According to r2SCAN meta-GGA, the Zn2SiO5(1 1 0) surface (space group Imm2, #44) (terminated by half a plane of O, with ZnO beneath, from the bulk band edges) has an electron affinity of 4.2 eV.

At the r2SCAN meta-GGA level, the (0 0 1) surface of Bi2B8O15 (bismuth octaborate) (space group P-1, #2) (O-terminated, with BiB2O2 beneath, from the bulk band edges) shows an electron affinity of 0.4 eV.

At the r2SCAN meta-GGA level, the (0 1 0) surface of BaSe2O5 (barium pyroselenite) (space group P21/c, #14) (O-terminated, with Ba beneath, from the bulk band edges) shows an electron affinity of 2.4 eV.

According to r2SCAN meta-GGA, the (001) surface of La3NbO7 (space group C2221) (ending in La2O3 over O, from the bulk band edges) has an electron affinity of 0.7 eV.

According to r²SCAN+rVV10, the (001) surface of Bi3SbS6 (space group P21/m) (ending in S over Bi, from the bulk band edges) has an electron affinity of 4.3 eV.

According to r²SCAN+U, the orthorhombic bismuth iron oxide(1 0 0) surface (terminated by 2 O, with Bi beneath, from the bulk band edges) has an electron affinity of 3.8 eV.

According to r2SCAN meta-GGA, the RuSi2(0 0 1) surface (space group Cmce, #64) (Ru-terminated, with 2 Si beneath, from the bulk band edges) has an electron affinity of 3.8 eV.

According to r2SCAN meta-GGA, the (100) surface of Bi3In5S12 (space group C2/m) (ending in S over S and In, from the bulk band edges) has an electron affinity of 4.9 eV.

At the r²SCAN+U level, the Sr2MnTeO6(0 0 1) surface (space group I4/m, #87) (terminated by half a plane of Sr, with O beneath, from the bulk band edges) shows an electron affinity of 1.4 eV.

At the HSE06 hybrid DFT level, the Bi6SeO12(11-20) surface (space group R-3, #148) (Bi-terminated, with O and BiO beneath, from the bulk band edges) shows an electron affinity of 2.3 eV.

According to HSE06 hybrid DFT, the Ag3VSe2S2(2 0 1) surface (space group Cmm2, #35) (V-terminated, with 2 S beneath, from the bulk band edges) has an electron affinity of 3.4 eV.

According to r²SCAN+rVV10, the (20-1) surface of Cd2Sn2SbP3 (space group C2) (ending in half a plane of P over Cd, from the bulk band edges) has an electron affinity of 4.6 eV.

According to r2SCAN meta-GGA, the (010) surface of ZnGaON (space group Pmc21) (ending in O over Ga, from the bulk band edges) has an electron affinity of 4.2 eV.

In experiments on PbSe (Fm-3m), the electron affinity is 4.2 eV. According to r²SCAN+rVV10, the rock-salt lead monoselenide(2 1 0) surface (terminated by half a plane of PbSe, with PbSe beneath, from the bulk band edges) has an electron affinity of 4.0 eV.

At the r²SCAN+rVV10 level, the GeNTe(0 2 3) surface (space group C2/m, #12) (N-terminated, with N, N, half a plane of Te and N beneath, from the bulk band edges) shows an electron affinity of 3.8 eV.

At the r2SCAN meta-GGA level, the (100) surface of Ba3Al2N4 (space group Pnna) (ending in 2 Ba over 2 N and 2 N, from the bulk band edges) (remark: The ionisation energy lies outside the usual range, so it may be wrong) shows an electron affinity of -0.8 eV.

According to r2SCAN meta-GGA, the (001) surface of Rb2RuO4 (space group Pnma) (ending in Rb over 2 O, from the bulk band edges) has an electron affinity of 2.1 eV.

At the HSE06 hybrid DFT level, the MgAl4O7(1 0 0) surface (space group C2/c, #15) (O-terminated, with Al beneath, from the bulk band edges) shows an electron affinity of 2.6 eV.

According to r2SCAN meta-GGA, the (001) surface of K2Cu3(SeO3)4 (space group P-1) (ending in Se over 2 O, from the bulk band edges) has an electron affinity of 4.9 eV.

According to r²SCAN+rVV10, the CsAl(NH2)4(1 0 1) surface (space group P4/n, #85) (terminated by H (out of 3 H), with 2 H (out of NH2), N, N (out of NH2), 2 H (out of 3 H) and H beneath, from the bulk band edges) has an electron affinity of 0.6 eV.

According to HSE06 hybrid DFT, the (110) surface of BeSiAsP (space group I212121) (ending in BeSiP2 over BeSiAs2, from the bulk band edges) has an electron affinity of 4.2 eV.

At the HSE06 hybrid DFT level, the CaTi2O4-type magnesium aluminium oxide(1 0 0) surface (MgAl2O4-terminated, with MgAl2O4 beneath, from the bulk band edges) shows an electron affinity of 0.2 eV.

At the r2SCAN meta-GGA level, the scheelite hafnium germanate(1 1 0) surface (O-terminated, with O and HfGe beneath, from the bulk band edges) shows an electron affinity of 2.9 eV.

According to HSE06 hybrid DFT, the Mg3Sn2O7(1 1 0) surface (space group Cmc21, #36) (O-terminated, with Mg beneath, from the bulk band edges) has an electron affinity of 3.8 eV.

At the r2SCAN meta-GGA level, the Mg3IrO6(11-20) surface (space group R-3, #148) (O-terminated, with Mg beneath, from the bulk band edges) shows an electron affinity of 5.5 eV.

According to r2SCAN meta-GGA, the skutterudite iridium triphosphide(1 1 0) surface (space group Im-3, #204) (terminated by half a plane of P, with 2 P beneath, from the bulk band edges) has an electron affinity of 4.1 eV.

According to r2SCAN meta-GGA, the Cs2PtH6(1 1 0) surface (space group Fm-3m, #225) (terminated by 2 H, with Cs2PtH2 beneath, from the bulk band edges) has an electron affinity of 1.5 eV.

At the r2SCAN meta-GGA level, the (0 1 0) surface of Ca3Si2O7 (tricalcium disilicate) (space group P21/c, #14) (Ca-terminated, with Ca, Ca and 3 O beneath, from the bulk band edges) shows an electron affinity of 0.3 eV.

At the HSE06 hybrid DFT level, the C2H3KS3(0 0 1) surface (space group P21/c, #14) (S-terminated, with H beneath, from the bulk band edges) shows an electron affinity of 2.7 eV.

At the r2SCAN meta-GGA level, the BaBi6O4(PO4)4(0 1 0) surface (space group P-1, #2) (terminated by half a plane of O, with half a plane of O, P, half a plane of O and O beneath, from the bulk band edges) shows an electron affinity of 4.7 eV.

At the HSE06 hybrid DFT level, the ullmannite-type IrSbSe(1 1 0) surface (space group P213, #198) (Se-terminated, with Ir2SbSe beneath, from the bulk band edges) shows an electron affinity of 3.7 eV.

At the r²SCAN+U level, the TiNb3O6(10-11) surface (space group R-3, #148) (O-terminated, with O and Nb beneath, from the bulk band edges) shows an electron affinity of 3.9 eV.